Calculated properties

formula & space group & case & functional & remark & result & experiment \\
\hline
In2Sc3YP3N3 & C2/m & - & GGA-PBEsol & doubtful: the cell and its end members may not have kept one structure & YSc3In2N6–YSc3In2P6 mixing energy (C2/m endmembers as reference) 232.6 meV atom⁻¹ & - \\
hcp aluminum & - & (11-20) surface plane, t_film = 9.9 Å & SCAN & doubtful: it includes the strain energy of another functional's geometry & surface energy γ 1.13 J/m² & Al (fcc, Fm-3m): mean surface energy = 1.169 J/m² (polycrystal, ultrasonic measurement) \\